DFT results

compound & system & method & remark & silicon-hydrogen distance in the transition-state geometry, for the bond that forms [Å] & Si–Si distance at the saddle point, bond broken by the reaction [Å] & lower bound on the barrier's imaginary frequency along the reaction coordinate at the transition state [cm-1] \\
\hline
(111) surface of silicon with one Cl atop every top-layer Si atom & etch step (*Si)3SiCl + H(g) → (*Si)2SiHCl + *Si• (H• breaking the Si-Si back bond), 1.15 nm^2 surface supercell & r2SCAN+rVV10 & the saddle may be that of another motion & 3.27 & 2.34 & 352 \\